{"compound": "L12-ordered Mn3Ir", "method": "r2SCAN", "density [g cm⁻³]": 10.66, "signed distance to the hull of all other phases (positive above) [meV per atom]": -57, "cohesion energy [eV/atom]": 4.57, "total DOS at the Fermi energy [per eV per atom]": 0.37, "lab value": "density 11070 kg/m³ (L12 (AuCu3 type))"}
{"compound": "K3CrMn2P3", "space_group": "C2/m, #12", "method": "r2SCAN", "E_form [eV/atom]": -0.60}